First-principles data

Si–Cl bond scission by HF2⁻(aq) in the Si(SiH3)3–Cl cluster representing a halogen-etched Si surface, 4 added explicit waters, c(etchant) = 1 mol/L, along the associative path by ωB97M-V/SMD//B3LYP-D4 (remark: this method missed its lab check) => free energy of the pre-reaction complex with respect to the isolated reactants at 25 °C 15.2 kJ mol⁻¹, ΔG of the adduct intermediate with respect to the separate reactants at 25 °C -14.4 kJ mol⁻¹, Gibbs free energy of the product complex relative to the separated reactants at 25 °C -24.5 kJ mol⁻¹
the aqueous cleavage of the Si-O bond of Si(OSiH3)F2-OSiH3 (a cluster model of SiO2) by OH⁻, 6 further explicit waters, etchant at 1 mol/L, associative path by LC-ωPBE-D3(BJ)/SMD//B3LYP-D4 (remark: this method missed its lab check) => free energy of the pre-reaction complex with respect to the isolated reactants at 25 °C 32.6 kJ mol⁻¹, free energy of TS1 (Si–O formation with H transfer) relative to the isolated reactants at 25 °C 42.4 kJ mol⁻¹, Gibbs free energy of the first intermediate (adduct) relative to the separated reactants at 25 °C -51.7 kJ mol⁻¹, Gibbs free energy change ΔG on going from the separated reactants to the second TS (Si–O bond formation) at 25 °C -5.9 kJ mol⁻¹, relative Gibbs energy of the adduct INT2 (25 °C, separated reactants as zero) -19.0 kJ mol⁻¹, Gibbs energy ΔG of transition state 3 (involving 2 hydrogen transfers) at 25 °C referenced to the reactants at infinite separation 12.3 kJ mol⁻¹
the aqueous cleavage of the Si-Si bond of SiH2(NH2)-SiH3 (a cluster model of silicon-rich nitride) by HF, 3 further explicit waters, etchant at 1 mol/L, associative path by PBE0-D3(BJ)/SMD//B3LYP-D4 (remark: this method missed its lab check) => free energy of the pre-reaction complex with respect to the isolated reactants at 25 °C 6.9 kJ mol⁻¹, Gibbs energy of activation Δ‡G for TS1 measured from the isolated reactants (formation of the Si-F bond, 25 °C) 20.1 kJ mol⁻¹, Gibbs free energy of the first intermediate (adduct) relative to the separated reactants at 25 °C -35.7 kJ mol⁻¹, relative Gibbs energy of the adduct INT2 (25 °C, separated reactants as zero) 13.1 kJ mol⁻¹, ΔG_TS3 relative to the separated reactants, Si-Si cleavage, 25 °C 49.5 kJ mol⁻¹, G(Int3) − G(separated reactants) at 25 °C (Int3: bond cleaved, new group on the centre) 35.1 kJ mol⁻¹
the aqueous cleavage of the Si-O bond of Si(OH)F2-OH by F⁻ with NH4⁺, 3 further explicit waters, etchant at 1 mol/L, its parts already together, associative path by DLPNO-CCSD(T)/CBS//B3LYP-D4 plus ωB97M-V/SMD solvation (remark: this method missed its lab check) => free energy of the pre-reaction complex with respect to the isolated reactants at 25 °C 5.9 kJ mol⁻¹, Gibbs energy of activation Δ‡G for TS1 measured from the isolated reactants (formation of the Si-F bond, 25 °C) 24.7 kJ mol⁻¹, Gibbs free energy of the first intermediate (adduct) relative to the separated reactants at 25 °C -13.0 kJ mol⁻¹, relative Gibbs energy of the adduct INT2 (25 °C, separated reactants as zero) 37.0 kJ mol⁻¹, Gibbs free energy change from the isolated reactants to the third transition state (coupled Si-O cleavage and H transfer) at 25 °C 45.2 kJ mol⁻¹, Gibbs free energy of the product complex relative to the separated reactants at 25 °C 9.6 kJ mol⁻¹
aqueous Zr-O scission with F⁻ as the etching species (Zr(OH)3-OZr(OH)3 cluster for ZrO2), 1 more explicit water molecule(s), etchant 1 M, mechanism in which the metal first takes up the new group by PBE0-D3(BJ)/SMD//B3LYP-D4 (remark: this method missed its lab check; includes the metal's uptake of water; the metal may hold too few waters; with so few waters the separated reactants lie too high, so the etchant seems too reactive; forms with a further bridge, which can be much lower, were left out) => free energy of the pre-reaction complex with respect to the isolated reactants at 25 °C -26.4 kJ mol⁻¹, Gibbs energy of activation Δ‡G for TS1 measured from the isolated reactants (formation of the Zr-F bond, 25 °C) -13.7 kJ mol⁻¹, Gibbs free energy of the first intermediate (bond intact, new non-water ligand on the metal) relative to the separated reactants at 25 °C -77.6 kJ mol⁻¹, Gibbs free energy of the second transition state (H transfer) relative to the separated reactants at 25 °C -24.6 kJ mol⁻¹, G_rel of intermediate 2 after coordination of a new non-water ligand to the metal and before bond cleavage (25 °C, reference: separated reactants) -69.6 kJ mol⁻¹, Gibbs free energy of TS3 (Zr-O bond cleavage) relative to the separated reactants at 25 °C -19.0 kJ mol⁻¹
the aqueous cleavage of the Si-O bond of Si(OH)2-O in the ring Si(OH)2O(SiH2O)2 (a cluster model of strained SiO2) by OH⁻ with N(CH3)4⁺, 3 further explicit waters, etchant at 1 mol/L, its parts already together, associative path by PBE0-D3(BJ)/SMD//B3LYP-D4 (remark: this method missed its lab check) => free energy of the pre-reaction complex with respect to the isolated reactants at 25 °C -26.8 kJ mol⁻¹, ΔG‡(TS1) relative to separated reactants (Si–O formation + 2 H transfers, 25 °C) 32.6 kJ mol⁻¹, ΔG of the adduct intermediate with respect to the separate reactants at 25 °C -7.2 kJ mol⁻¹, G(TS2) − G(separated reactants) for the Si–O bond-breaking step at 25 °C 15.8 kJ mol⁻¹, Gibbs free energy of the product complex relative to the separated reactants at 25 °C -37.6 kJ mol⁻¹
the aqueous cleavage of the Ge-O bond of Ge(OH)3-OSiH3 (a cluster model of SiGe's oxide) by HF2⁻, 6 further explicit waters, etchant at 1 mol/L, associative path by PBE0-D3(BJ)/SMD//B3LYP-D4 (remark: this method missed its lab check) => free energy of the pre-reaction complex with respect to the isolated reactants at 25 °C 9.3 kJ mol⁻¹, Gibbs energy of activation Δ‡G for TS1 measured from the isolated reactants (formation of the Ge-F bond, 25 °C) 31.2 kJ mol⁻¹, ΔG of the adduct intermediate with respect to the separate reactants at 25 °C 15.1 kJ mol⁻¹, Gibbs free energy of TS2 (Ge–O bond cleavage with H transfer) relative to the separated reactants at 25 °C 40.9 kJ mol⁻¹, Gibbs free energy of the product complex relative to the separated reactants at 25 °C 5.4 kJ mol⁻¹
aqueous-phase scission of the tungsten–oxygen bond in WO2(OH)-OWO2OH (a molecular model for WO3) by HCl, 3 more waters included explicitly, 1 mol dm⁻³ etchant with its components already associated, metal first takes up the new ligand by PBE0-D3(BJ)/SMD//B3LYP-D4 (remark: this method missed its lab check; includes the metal's uptake of water; the metal may hold too few waters; forms with a further bridge, which can be much lower, were left out) => free energy of the pre-reaction complex with respect to the isolated reactants at 25 °C -17.2 kJ mol⁻¹, ΔG(separated reactants → intermediate) at 25 °C, with the bond still intact and a new ligand other than water on the metal -31.3 kJ mol⁻¹, G(TS2) − G(separated reactants) for the W–O bond-breaking step at 25 °C 12.3 kJ mol⁻¹, Gibbs free energy of the product complex relative to the separated reactants at 25 °C -5.0 kJ mol⁻¹